Computed values

Formula, Space group, System, Theory, Remark, Result
β-silicon nitride, -, "C-for-Si substitution complexed with an O-for-N substitution, charge -2, C1 symmetry, further mode above the host's phonon bands: the only one, largest on an N with 2 Si as neighbours", DFT-r2SCAN, -, harmonic wavenumber 1266 cm-1
otherwise clean Si(001)-2×1, -, "band of the bend of GeH bonded to three Si (2 modes per cell) at the reacting site before the step H* + H* → H2(g) (at the two atoms of one dimer (Si-H and Ge-H)), 2.4 nm² cell", r2SCAN+rVV10, -, harmonic wavenumber (intensity-weighted mean) 564 cm-1; harmonic wavenumber with D in place of H 403 cm-1
gaseous NO2⁺, -, "singlet, cation of: nitrogen dioxide", ωB97X-D3(BJ), -, harmonic wavenumber (mode 1 of 4 in ascending order) 669 cm-1; harmonic wavenumber (mode 2 of 4 in ascending order) 671 cm-1; harmonic wavenumber (mode 3 of 4 in ascending order) 1499 cm-1; harmonic wavenumber (mode 4 of 4 in ascending order) 2501 cm-1
α-cristobalite SiO2(101) with 4.9 single silanols per nm², -, "band of the antisymmetric C-H stretch of CH3 bonded to C (2 modes per cell) at the reacting site after the step O-H* + Si(nPr)Cl3 → O-Si(nPr)Cl2* + HCl, 1.6 nm² cell", DFT-PBEsol, such values missed their lab check in r2SCAN+rVV10; the product may have lower forms, harmonic wavenumber (intensity-weighted mean) 3028 cm-1
4H-silicon carbide, -, "H in an interstitial position complexed with O in an interstitial position, 4H polytype, charge +1, Cs symmetry, local vibrational mode: the 7th highest of 7, in a phonon gap", DFT-r2SCAN, "its lab check passed, but had no case like this", harmonic wavenumber 658 cm-1; harmonic wavenumber (¹⁸O in place of ¹⁶O at the defect's O) 649 cm-1
hydroxyl-terminated α-Al2O3(0001) (15.3 μ-OH/nm²), -, "band of the bend of OH bonded to two Al and Hf (the higher in wavenumber of 2 such; 2 modes per cell) at the reacting site after the step O-HfCl3* + H2O → O-HfCl2(OH)* + HCl (earlier: HfCl4 binds at O-H and loses Cl as HCl), 1.4 nm² cell", DFT-PBEsol, such values missed their lab check in r2SCAN+rVV10; the product may have lower forms, harmonic wavenumber (intensity-weighted mean) 1070 cm-1
monoclinic hafnium oxide, -, "Ta-for-Hf substitution complexed with H in an interstitial position, charge 0, C1 symmetry, local vibrational mode: the 3rd highest of 3", HSE06 at r2SCAN's lattice, -, harmonic wavenumber 1020 cm-1
wurtzite GaN, P63mc, "vacancy of Ga next to interstitial H, charge -2, Cs symmetry, local vibrational mode: the highest of 4, mainly a stretch of N-H", HSE06 at r2SCAN's lattice, -, harmonic wavenumber 3302 cm-1